Computed values

We ran DFT-r2SCAN on BaSrAl₂Ga₂O₈ (P-3, trigonal) ((0001) biaxial strain, ε = +0.5%) and found that its lowest optical phonon at the zone centre (negative if imaginary) is 69.14 cm⁻¹, its mean electronic relative permittivity is 3.070, its long-wavelength refractive index (mean over directions) is 1.752 and its birefringence (extraordinary less ordinary index) is -0.047.
We ran optB86b-vdW on Sc4TiVNi6 (C2/m) (at 5 GPa) and found that its density of states within about 0.4 eV of the Fermi level is 0.869 states/eV per atom.
We ran DFT-PBEsol on WTi₃CN (Amm2, orthorhombic) and found that its lowest optical phonon at the zone centre (negative if imaginary) is -40.02 cm⁻¹.
When YPSe₄ (P-1, triclinic) is calculated with rVV10, the formation energy is -0.8 eV per atom.
When NbAl₂ (P6/mmm, hexagonal) is calculated with PET-OMat-S (machine-learned potential) (remark: without LO-TO splitting), the highest zone-center phonon frequency is 377 cm⁻¹.
We ran DD-r2SCANH+SOC on Rb₂LiRhBr₆ (P-3m1, trigonal) and found that its calculated band gap is 4.4 eV.
We ran PET-OMAD-S (machine-learned potential) on InAl₄N₃As₂ (I-4m2, tetragonal) and found that its volume is 15 Å³ per atom.
We ran HISS on Sc2AlGaN4 (C2/m) and found that its volume is 10 Å³ per atom.